DFT results

compound  symmetry  system  functional  remark  result
LaCu₃P₂  C2/m, no. 12  (100) facet, 13.2-Å-thick slab  HSE06  -  mean density of states in a window of roughly ±0.2 eV centred on EF 0.258 states/eV per atom
LuNiAl₂  Cmcm, no. 63  (001) facet, 13.5-Å-thick slab  r2SCAN+rVV10  -  mean density of states in a window of roughly ±0.2 eV centred on EF 0.490 states/eV per atom
Ag₇In  Fm-3m, no. 225  -  PBEsol  -  mean density of states in a window of roughly ±0.4 eV centred on EF 0.243 states/eV per atom
Mn₃B₄  Immm, no. 71  (100) facet, 5.8-Å-thick slab  HSE06  doubtful  work function φ 4.37 eV
GaGeSe  R-3m  neutral Ga vacancy, 24-atom cell, from the pure elements  PET-OMat-S+D3(BJ) (machine-learned potential)  -  formation energy 2.31 eV
post-perovskite MgGeO3  Cmcm  Fe substituting for Ge, 1 in 6  r2SCAN  -  lattice parameter a 2.820 Å; unit-cell edge length b 9.358 Å; unit-cell edge length c 6.911 Å; doped-site bond distance d_avg, averaged over the 6 nearest neighbours 1.936 Å; change in cell volume per atom 0.266 %
YPt₂Al  P6₃/mmc, no. 194  (10-10) facet, 7.5-Å-thick slab  PBEsol  -  work function φ 3.83 eV
Sc₄TiN₅  I4/mmm, no. 139  (110) facet, 4.4-Å-thick slab  HSEsol  -  theoretical electronic band gap 0.00 eV
Nb₄ZnSnC₂  P-6m2, no. 187  (11-20) facet, 4.8-Å-thick slab  r2SCAN+D3(BJ)  -  mean density of states in a window of roughly ±0.2 eV centred on EF 0.468 states/eV per atom
Sr2Cu3Al6  P-62m  (10-10) surface, 20.1 Å film  rev-vdW-DF2  doubtful: it includes the strain energy of another functional's geometry  surface energy σ 1.00 J m⁻²
Mo3Ir  Pm-3n  Pd substituting for Mo, 1 in 24  PBEsol  -  substitution energy 0.25 eV
Hf₅TiC₆  P-3m1, no. 164  neutral carbon vacancy (V_C) (site 2 of 3), supercell of 36 atoms  r2SCAN  -  mean density of states in a window of roughly ±0.4 eV centred on EF 0.149 states/eV per atom
VMoTaO₆  P-42₁m, no. 113  (100) facet, 4.8-Å-thick slab  HSE06  -  E_vac − E_VBM 6.14 eV
HfZrS₂Te₂  P2/m, no. 10  sheet, 1 ML  HISS+SOC  -  E_vac − E_CBM 5.00 eV
Sc3Mn2IrSn2Ge  Pm  -  N12  -  volume per atom 17.6 Å³/atom
Fe₇Co₅Pd₂  P4/mmm, no. 123  zinc replacing iron (Zn_Fe) (site 3 of 4), Zn doping level: 7.14%  PBEsol  -  lattice parameter a 2.747 Å; unit-cell edge length c 21.67 Å; doped-site bond distance d_avg, averaged over the 13 nearest neighbours 2.643 Å; change in cell volume per atom 0.282 %
In2Ga2N3As  Cm  (010) surface, 6.8 Å film  PBEsol  -  surface energy σ 0.62 J m⁻²
LiSnAs  R-3m, no. 166  -  LDA  -  ΔEf -0.39 eV atom⁻¹
TiRh₂Sn  I4/mmm, no. 139  neutral antisite tin on the titanium sublattice (Sn_Ti), 32-atom supercell, referenced to the pure elements  HSE06  doubtful: it includes the strain energy of another functional's geometry  formation energy 2.43 eV
half-Heusler TiPtGe  F-43m  Rh substituting for Ge, 1 in 8  HSE06  doubtful: the moment doesn't fit the electron count, so bands are partly filled on this k-mesh  theoretical width of the largest electronic gap close to EF 0.317 eV; theoretical gap between the highest occupied and lowest unoccupied levels 0.000 eV; net magnetic moment of the simulation cell (spin only) 0.750 μ_B; largest single-site spin moment (m_max) 0.857 μ_B
Na2BaSiSe4  I-42m  -  r2SCAN+SOC  doubtful: it includes the strain energy of another functional's geometry  ΔEf -1.38 eV atom⁻¹
Cs3H2F  P-3m1  neutral Cs vacancy (next to 6 H), 24-atom cell  HSE06  -  theoretical width of the largest electronic gap close to EF 3.626 eV; theoretical gap between the highest occupied and lowest unoccupied levels 0.000 eV; net magnetic moment of the simulation cell (spin only) 1 μ_B; largest single-site spin moment (m_max) 0.065 μ_B
SrHOI  P63mc  neutral I interstitial, 32-atom cell  r2SCAN  -  net magnetic moment of the simulation cell (spin only) 1 μ_B; largest single-site spin moment (m_max) 0.348 μ_B
WSTe  R3m, no. 160  sheet, 4 layers thick  r2SCAN+rVV10+SOC  -  cleavage energy Ecl 0.39 J m⁻²
Zr₄AuGaN₂  P-6m2, no. 187  -  r2SCAN  -  mean density of states in a window of roughly ±0.2 eV centred on EF 0.415 states/eV per atom
RhCoCuAl₃  Amm2, no. 38  (010) facet, 10.4-Å-thick slab  LDA  -  work function φ 4.83 eV
Ta₄AlGe  I422, no. 97  (100) facet, 12.5-Å-thick slab  PBEsol  -  mean density of states in a window of roughly ±0.2 eV centred on EF 0.726 states/eV per atom
GaAl₄PSb₄  Imm2, no. 44  (100) facet, 4.3-Å-thick slab  HISS  doubtful: it includes the strain energy of another functional's geometry  surface energy σ 0.55 J m⁻²
Sc₂RuNi  P4/mmm, no. 123  -  HSE06  -  theoretical electronic band gap 0.00 eV
Nb₁₄WZn  P4/mmm, no. 123  -  vdW-DF3-opt1  -  mean density of states in a window of roughly ±0.4 eV centred on EF 1.080 states/eV per atom
RuNi₈  I4/mmm, no. 139  (100) facet, 11.2-Å-thick slab  PBEsol  -  surface energy σ 2.63 J m⁻²
open-framework elemental silicon (Si24)  -  substitutional zinc (Zn_Si) (site 1 of 3), substituted fraction x = 1/60  optB86b-vdW  doubtful: the moment doesn't fit the electron count, so bands are partly filled on this k-mesh  net magnetic moment of the simulation cell (spin only) 0.997 μ_B; largest single-site spin moment (m_max) 0.151 μ_B